Simulation summary

According to DFT-r2SCAN, Cd2MgSSe2 (No. 164) has a formation energy from the elements of -0.9 eV atom⁻¹.
At the PET-OMat-S (machine-learned potential) level, tetragonal Pt2Si (uniaxial ε_[110] = +2%, ε_⊥ = 0) shows a strain-induced change in total energy of 6.395 meV atom⁻¹ and a uniaxial stress (+ tensile, − compressive) of 6.110 GPa.